{"compound": "In2Al5Ga3N10", "space_group": "Pm", "method": "PBEsol", "alloy formation enthalpy from the R3̄m parent compounds InAl₄N₅ and InGa₄N₅ [meV atom⁻¹]": 15.95}